crystal  space group  case  theory  remark  computed bandgap [eV]  experiment
wurtzite GeC  #186  -  hybrid DFT (HSE06)  -  3.2  -
R-Nb₂O₅  -  -  B1WC  -  3.6  Nb2O5 (orthorhombic, Pbam): band gap 3.5 eV
Zr₂NbC₃  #139  -  HISS  -  0.0  -
ordered Hf₀.₅Zr₀.₅SnSe₄  #119  lattice fixed to that of HfZrSn₂S₈  DFT (LDA)  -  0.7  -
Ti2NbPt  Fm-3m  -  OFR2  -  0.0  -
Ni₈Sn  #139  -  DFT (r2SCAN)  -  0.0  -
NaLaAuSb  F-43m  on the lattice of NaLaAuBi  HSEsol  -  0.5  -
Na₂PbHgCl₆  #146  uniaxially strained by -1.5% along [11̄00]  rSCAN  -  2.7  -
Pb₂SnSe₂Te  #156  -  evGW0@r2SCAN  -  0.5  -
Lu₆Pb₃O₂  #139  -  hybrid DFT (HSE06)  -  0.0  -
Mg2ZnO3  P3m1  -  N12-SX  -  3.9  -
AlBN2  R3m  -0.75% uniaxial strain along [0001]  hybrid DFT (HSE06)  -  4.3  -
Mg2Cd4S3Se3  P3m1  -1% biaxial strain in the (0001) plane  DFT-PBEsol  -  1.0  -
CuAu-ordered CuGaS₂  #115  lattice fixed to that of CuAlS₂  M11  -  6.7  unstrained CuGaS2 (chalcopyrite, I-42d): band gap 2.5 eV
GaBr₂I  #194  -  HISS  -  2.1  -
AlGaP2O8  Cm  on the lattice of AlGaV2O8  r2SCAN+D3(BJ)  -  2.3  -
Nb3Mo3RuCu  Pmm2  -  r2SCAN+SOC  -  0.0  -
Ag₄Pt₂GaGe  #187  lattice fixed to that of Mg₄Pt₂GaGe  BLYP  -  0.0  -
ordered Si₀.₅Sn₀.₅  #186  at 1 GPa  DFT-PBEsol  -  0.2  -
Mg₆ZnSe₃Te₄  #160  -  hybrid DFT (HSE06)  -  2.6  -
Hf₂PbC  #194  -  hybrid DFT (HSE06)  -  0.0  -
TaCu₂Al  #123  -  hybrid DFT (HSE06)  -  0.0  -
BaCu₂O₂  #141  -  DFT-PBEsol  -  1.3  -
ordered Fe₂Sb₀.₅As₀.₅  #74  -  N12  doubtful: it relaxed to a cell whose proportions differ from the given one's by over 8%  0.0  -